- La5Ni4 intermetallic (C2/m, monoclinic): r²SCAN single-crystal elastic constant C11 46.4 GPa, single-crystal elastic constant C12 27.9 GPa, single-crystal elastic constant C13 32.1 GPa, single-crystal elastic constant C22 82.4 GPa, single-crystal elastic constant C23 36.0 GPa, single-crystal elastic constant C33 55.4 GPa
- Zn2NF (zinc nitride fluoride) (Pna21, orthorhombic): r²SCAN single-crystal elastic constant C44 24.7 GPa, single-crystal elastic constant C55 26.3 GPa, single-crystal elastic constant C66 17.1 GPa
- manganese hafnium telluride (Mn2HfTe4) (C2/m, monoclinic): r2SCAN+rVV10 single-crystal elastic constant C11 81.3 GPa, single-crystal elastic constant C12 31.8 GPa, single-crystal elastic constant C13 31.9 GPa, single-crystal elastic constant C22 81.8 GPa, single-crystal elastic constant C23 20.3 GPa, single-crystal elastic constant C33 92.1 GPa
- calcium gold arsenide (Ca4Au3As) (I4/mmm, tetragonal): r²SCAN single-crystal elastic constant C11 87.2 GPa, single-crystal elastic constant C12 44.8 GPa, single-crystal elastic constant C13 36.8 GPa, single-crystal elastic constant C33 89.2 GPa, single-crystal elastic constant C44 25.0 GPa, single-crystal elastic constant C66 34.7 GPa
- AgGa9Al2 (C2/m): r²SCAN single-crystal elastic constant C46 14.2 GPa
- CsXeF7 (P213): r²SCAN single-crystal elastic constant C11 25.2 GPa, single-crystal elastic constant C12 11.6 GPa, single-crystal elastic constant C44 7.2 GPa
- barium manganese bismuth oxide (Ba2Mn2Bi2O) (P63/mmc, hexagonal): r2SCAN+rVV10 single-crystal elastic constant C11 81.0 GPa, single-crystal elastic constant C12 35.9 GPa, single-crystal elastic constant C13 26.1 GPa, single-crystal elastic constant C33 68.0 GPa, single-crystal elastic constant C44 34.6 GPa
- V7Mo2 intermetallic (C2/m, monoclinic): r²SCAN single-crystal elastic constant C11 285 GPa, single-crystal elastic constant C12 139 GPa, single-crystal elastic constant C13 167 GPa, single-crystal elastic constant C22 310 GPa, single-crystal elastic constant C23 141 GPa, single-crystal elastic constant C33 297 GPa
- V2W2Cr intermetallic (C2/m, monoclinic): r²SCAN single-crystal elastic constant C44 85.8 GPa, single-crystal elastic constant C55 80.3 GPa, single-crystal elastic constant C66 126 GPa, single-crystal elastic constant C15 -16.0 GPa, single-crystal elastic constant C25 -22.3 GPa, single-crystal elastic constant C35 36.1 GPa
- strontium aluminum selenide (SrAl2Se4) (Cccm, orthorhombic): r2SCAN+rVV10 single-crystal elastic constant C44 15.3 GPa, single-crystal elastic constant C55 22.3 GPa, single-crystal elastic constant C66 26.6 GPa
- CrNi9Zn2 intermetallic (P4/mmm, tetragonal): r²SCAN single-crystal elastic constant C11 267 GPa, single-crystal elastic constant C12 158 GPa, single-crystal elastic constant C13 158 GPa, single-crystal elastic constant C33 265 GPa, single-crystal elastic constant C44 136 GPa, single-crystal elastic constant C66 137 GPa
- Sr2Pd2Sb (C2/c): r2SCAN+rVV10 single-crystal elastic constant C46 3.2 GPa
- yttrium molybdenum oxide (Y2Mo4O15) (P21/c, monoclinic): r²SCAN single-crystal elastic constant C44 39.6 GPa, single-crystal elastic constant C55 25.0 GPa, single-crystal elastic constant C66 33.4 GPa, single-crystal elastic constant C15 -10.5 GPa, single-crystal elastic constant C25 -6.7 GPa, single-crystal elastic constant C35 -4.9 GPa
- barium yttrium oxide (Ba2Y2O5) (P4/mmm, tetragonal): r²SCAN single-crystal elastic constant C11 141 GPa, single-crystal elastic constant C12 139 GPa, single-crystal elastic constant C13 58.3 GPa, single-crystal elastic constant C33 122 GPa, single-crystal elastic constant C44 34.4 GPa, single-crystal elastic constant C66 73.1 GPa
- O5 S1 Sb1 (P-1, triclinic): r²SCAN single-crystal elastic constant C45 24.0 GPa, single-crystal elastic constant C46 -12.1 GPa, single-crystal elastic constant C56 -2.8 GPa
- Gd2CoSi2 (C2/m): r²SCAN single-crystal elastic constant C46 4.2 GPa
- Al2 Ir2 Mg1 Ni1 Ti2 (P-4m2, tetragonal): r²SCAN single-crystal elastic constant C11 333 GPa, single-crystal elastic constant C12 62.8 GPa, single-crystal elastic constant C13 151 GPa, single-crystal elastic constant C33 234 GPa, single-crystal elastic constant C44 134 GPa, single-crystal elastic constant C66 46.2 GPa
- ScTiFeCo intermetallic (F-43m, cubic): r²SCAN single-crystal elastic constant C11 253 GPa, single-crystal elastic constant C12 59.8 GPa, single-crystal elastic constant C44 60.8 GPa
- strontium iron oxide (Sr12Fe8O27) (P-1, triclinic): r2SCAN+U single-crystal elastic constant C44 73.3 GPa, single-crystal elastic constant C55 73.6 GPa, single-crystal elastic constant C66 92.0 GPa, single-crystal elastic constant C14 0.0 GPa, single-crystal elastic constant C15 -0.2 GPa, single-crystal elastic constant C16 -0.7 GPa
- C2H6N6O2 (Cc, monoclinic): r2SCAN+rVV10 single-crystal elastic constant C46 6.9 GPa
- Cl2 Ga1 H1 (C2/c, monoclinic): r2SCAN+rVV10 single-crystal elastic constant C11 18.5 GPa, single-crystal elastic constant C12 5.0 GPa, single-crystal elastic constant C13 7.3 GPa, single-crystal elastic constant C22 21.4 GPa, single-crystal elastic constant C23 4.6 GPa, single-crystal elastic constant C33 14.5 GPa
- BaSrMnSe3 (Pnma): r2SCAN+rVV10 single-crystal elastic constant C44 21.3 GPa, single-crystal elastic constant C55 27.7 GPa, single-crystal elastic constant C66 24.8 GPa
- B2 Mg1 O5 Sr1 (P21/c, monoclinic): r²SCAN single-crystal elastic constant C44 66.3 GPa, single-crystal elastic constant C55 26.7 GPa, single-crystal elastic constant C66 19.3 GPa, single-crystal elastic constant C15 -3.7 GPa, single-crystal elastic constant C25 -9.4 GPa, single-crystal elastic constant C35 -1.1 GPa
- silver magnesium sulfide (AgMg5S6) (C2/m, monoclinic): r²SCAN single-crystal elastic constant C44 45.9 GPa, single-crystal elastic constant C55 37.3 GPa, single-crystal elastic constant C66 45.7 GPa, single-crystal elastic constant C15 9.8 GPa, single-crystal elastic constant C25 2.2 GPa, single-crystal elastic constant C35 5.6 GPa